Calculated properties

diamond cubic silicon (space group Fd-3m, No. 227), scandium at an interstitial site, charge 0, spin 3/2, about Td symmetry, nucleus: Si with 4 Si at 2.34 to 2.45 Å and 1 Sc at 2.79 Å, 2.79 Å from the atom with the most spin, mean of 6 alike by DD-PBE0 on HSE06 geometries (remark: the ground state is unsure; sensitive to the k-mesh; the isotropic part lacks core polarization) => A_iso(²⁹Si) 1.47 MHz, ²⁹Si anisotropic hyperfine parameter b (with A∥ = a + 2b) -2.37 MHz